DFT results

compound; case; functional; remark; energy of the molecule beside the bond before it reacts (relative to the free gas and the empty glass) [eV]
a-Na2Si2O5; reaction Na-O + H2 → Na-H + H-O of one molecule with one Na-O bond, at one 2.41 Å bond picked for a low transition state, with the attacked Na bonded to 4 O, and the leaving O to 1 Si and 4 Na at angles of 76°, 89°, 112° and 137° to the bond; r2SCAN on r2SCAN+rVV10 geometries; "not checked against measurements; a learned potential made the glass; the search is unsure in glasses with a metal"; 0.21